Computed values

Rh5Pt4 [I4/mmm, no. 139] by r2SCAN meta-GGA => L* 91, color coordinate a* -1, CIE b* 3, chroma (C*_ab) 3
Tl2Ra3O5Cl2 [I4/mmm, no. 139] by r2SCAN meta-GGA => L* 45, color coordinate a* -4, CIE b* -1, chroma (C*_ab) 4
Ho2Pt [Pnma, no. 62] by r2SCAN meta-GGA => L* 77, color coordinate a* -5, CIE b* 7, chroma (C*_ab) 8
Sr2Ir3PdSb4 [P-4m2, no. 115] by r2SCAN meta-GGA => L* 71, color coordinate a* 4, CIE b* 6, chroma (C*_ab) 7